DFT results

crystal  case  theory  remark  result
Si on Hf's site near the interface of orthorhombic Hf0.5Zr0.5O2(100) on amorphous SiO2  6.3 Å into the orthorhombic Hf0.5Zr0.5O2 from interface 1, at a site bonded to 7 O  HSE06  one site in one model; involves a charge at which the stack's own anions bond to each other; this method missed its lab check  transition level above valence band of orthorhombic Hf0.5Zr0.5O2 (+2/0) 1.16 eV; transition level below conduction band of orthorhombic Hf0.5Zr0.5O2 (+2/0) 4.41 eV; transition level above valence band of amorphous SiO2 (+2/0) 1.81 eV; transition level below conduction band of amorphous SiO2 (+2/0) 5.66 eV
V_O–N complex near the o-Hf<sub>0.5</sub>Zr<sub>0.5</sub>O<sub>2</sub>(100)/a-Al<sub>2</sub>O<sub>3</sub> interface  at a depth of 0.0 Å in amorphous Al<sub>2</sub>O<sub>3</sub> from interface 1  HSE06  one site in one model; a metastable level; includes a wider rearrangement of the stack; this method missed its lab check  transition level above valence band of orthorhombic Hf0.5Zr0.5O2 (+4/+3) 1.64 eV